## Mo2WPt6Cu3 [Cmmm]
EAM (force field) results
G_H: 46.19 GPa
Young's modulus (Voigt–Reuss–Hill average): 128.4 GPa
max. Γ phonon freq. (computed cell): 205.1 cm⁻¹
formation energy referenced to the P4/mmm phases of WPt₂Cu and MoPt₂Cu: -0.140 meV per atom
ν (Hill average): 0.390
speed of sound (longitudinal, polycrystalline): 3.928 km s⁻¹

## K2Li2SeTe [P4mm], neutral Te-on-Se antisite, 48-atom cell, from the pure elements
r²SCAN+D4+SOC results
remark: doubtful: it includes the strain energy of another functional's geometry
formation energy E_f: 0.39 eV

## In₂Ga₂Al₃N₇ [R3m, No. 160], point defect v_N⁰ (site 4 of 7), relative to the pure elements, supercell of 42 atoms
PET-OMat-S (machine-learned potential) results
formation energy E_f: 0.93 eV

## ordered InSb₀.₂₅P₀.₇₅ [P-43m, No. 215]
MACE-MPA-0 (machine-learned potential) results
speed of sound (longitudinal, polycrystalline): 4.301 km s⁻¹
S-wave velocity of the polycrystalline material: 2.189 km s⁻¹
Θ_D (elastic): 238.1 K

## Ta2Mo2S7Te [P3m1], neutral S vacancy (site 7 of 7), 36-atom cell, from the pure elements
rev-vdW-DF2 results
formation energy E_f: 3.38 eV

## Ti4SnC2P [P-6m2], Ta substituting for Ti (site 2 of 2), 1 in 16
r²SCAN results
energy of substitution: 0.48 eV

## GaAl₂BAs₄ [Pmm2, No. 25], point defect As_Al⁰, relative to the pure elements, supercell of 64 atoms
HSE06 results
remark: doubtful: it includes the strain energy of another functional's geometry
formation energy E_f: 2.94 eV

## CaMg3Al8 [P3m1], Ge substituting for Al (site 4 of 4), 1 in 24
HSE12 results
DOS within ~0.4 eV of E_F: 0.350 states/eV per atom

## zinc blende AlSb, point defect Cr_Al, on 1 of 16 sublattice sites
PBEsol results
total spin magnetic moment of the cell: 3 Bohr magnetons
largest on-site spin moment: 3.167 Bohr magnetons

## Na3POS3 [Cmc21]
sX-LDA results
computed widest gap in the density of states around E_F: 3.452 eV
computed E_gap (HOMO-LUMO): 3.452 eV

## ZnWO4 [P2/c], As substituting for W, 1 in 4
r²SCAN results
a-axis length: 4.631 Å
cell length b: 5.669 Å
lattice constant c: 4.884 Å
mean dopant–neighbour distance over the 6 closest atoms: 1.857 Å
change in average atomic volume: -2.503 %

## YMn2PN [Cmcm]
r²SCAN results
V/N: 13.4 Å3/atom

## tetragonal perovskite BaTiO₃, point defect S_O (next to 1 Ti), 16.7% S substitution
DD-r²SCANH results
remark: doubtful: the cell's symmetry or starting geometry may have kept it from a lower structure
computed widest gap in the density of states around E_F: 1.711 eV
computed E_gap (HOMO-LUMO): 1.711 eV
measured: undoped BaTiO3 (tetragonal, P4mm): band gap 3.3 eV

## ZrNi₂Si₂ [I4/mmm, No. 139]
r²SCAN+SOC results
DOS within ~0.4 eV of E_F: 0.582 states/eV per atom

## (10-10) Mg₃La₃AuIn₂ surface [P-62m, No. 189], 19.9 Å thick layer
r²SCAN results
specific surface energy: 1.06 J/m²

## SrPtSn₃ [Fmm2, No. 42]
SevenNet-0 (machine-learned potential) results
V/N: 26.9 Å3/atom

## Mg₂ScNbO₆ [R3, No. 146], point defect S_O (site 1 of 2), on 1 of 24 sublattice sites
DD-r²SCANH results
computed widest gap in the density of states around E_F: 4.978 eV
computed E_gap (HOMO-LUMO): 4.978 eV

## Al₄Nb₃C₆ [R-3m, No. 166], point defect Al_Nb⁰ (site 1 of 2), cell size N_atoms = 52
r²SCAN results
average outward movement of the atoms coordinating the defect site: -0.056 Å
largest host-atom relaxation distance: 0.056 Å

## BaZrO₃ [Imma, No. 74], point defect Ta_Zr, on 1 of 8 sublattice sites
LDA results
remark: doubtful
total spin magnetic moment of the cell: 0.002 Bohr magnetons
largest on-site spin moment: 0.000 Bohr magnetons

## KYSiS4 [P21], Hf substituting for Y, 1 in 4
HSE06 results
energy of substitution: 2.78 eV

## TiS₂, point defect Nb_Ti in a sheet, on 1 of 12 sublattice sites
r²SCAN results
work function Φ: 5.70 eV

## NbCrGaC [P6₃mc, No. 186]
SevenNet-l3i5 (machine-learned potential) results
G_H: 59.16 GPa
Young's modulus (Voigt–Reuss–Hill average): 158.9 GPa
elastic stiffness c11: 248.0 GPa
elastic stiffness c12: 139.8 GPa
elastic stiffness c13: 126.1 GPa
elastic stiffness c33: 235.8 GPa

## (001) Cu₂In surface [Cmcm, No. 63], 10.7 Å thick layer
BEEF-vdW results
DOS within ~0.2 eV of E_F: 0.325 states/eV per atom

## BaLaCuSe₃ [Pnma, No. 62], point defect Sr_La, on 1 of 8 sublattice sites
r²SCAN results
a-axis length: 11.34 Å
cell length b: 4.295 Å
lattice constant c: 13.90 Å
mean dopant–neighbour distance over the 6 closest atoms: 3.052 Å
change in average atomic volume: 0.227 %